{"compound": "monoclinic ZnMoO4", "system": "(110)-oriented surface, 7.2 Å thin film", "method": "DFT-PBEsol", "calculated direct band gap [eV]": 2.599, "experimental value": "bulk ZnMoO4 (wolframite, P2/c): band gap = 3.22 eV"}
{"compound": "Mg2Cd3S4Se", "space_group": "#160", "system": "Mn dopant on a Cd site (site 3 of 3), doped with 16.7% manganese", "method": "PBEsol+DMFT", "largest paramagnetic-state d-shell local moment at long times [μ_B]": 4.812, "maximum equal-time d-shell moment [μ_B]": 4.831}